r2SCAN predicts that tetragonal Rh-Au-Zn compound RhAu₂Zn₄ in I4/mmm has a ΔH_f of -0.2 eV atom⁻¹.

r2SCAN predicts that Ni2PdPt in Cmmm has a ΔH_f of -0.1 eV atom⁻¹.

r2SCAN predicts that monoclinic Ce₃PrPm₂N₆ (cerium praseodymium promethium nitride) in C2/m has a ΔH_f of -1.7 eV atom⁻¹.

r2SCAN predicts that orthorhombic Sc-Rh-Ga compound Sc₆RhGa₅ in Cmmm has a ΔH_f of -0.7 eV atom⁻¹.